AlIn3N2P2 (space group Cm, No. 8); PET-OMat-S (machine-learned potential); energy of mixing ΔE_mix (reference states: In2NP and Al2NP, both in space group Pmc21): 41.77 meV per atom
Al5In3N4P4 (space group Cm, No. 8); PBE+D3(BJ) (remark: doubtful: it includes the strain energy of another functional's geometry); energy of mixing ΔE_mix (reference states: In2NP and Al2NP, both in space group Pmc21): 73.61 meV per atom